First-principles data

MACE-MPA-0 (machine-learned potential) run on Ga6Te2SeS3, 2D slab (remark: doubtful: the cell and its end members may not have kept one structure) finished: ΔE_mix vs. isostructural 2D Ga2TeS and 2D Ga2SeS = -2.967 meV per atom